Computed values

Within r²SCAN+rVV10, HfCp2Me2 adsorbed on amorphous SiO2 with 2.1 OSiMe3 and 2.1 OH per nm² (undissociated, 0.69 molecules/nm²) (remark: one small patch, and a learned potential made the glass; the surface is metastable, as it has a lower form) is found to have a shortest adsorbate-surface Hf(ads)···H(surf) contact (non-bonded) of 3.63 Å and a largest Hf-C bond length change upon adsorption of -0.021 Å.